| Crystal | Symmetry | Functional | Result |
|---|---|---|---|
| rhombohedral As1 K1 Se1 Te1 | R3m | MN12-SX | theoretical minimum direct band gap 1.848 eV |
| rhombohedral F1 H4 K5 | R-3m | DD-r2SCANH | theoretical minimum direct band gap 6.577 eV; median optical transition energy 10.98 eV |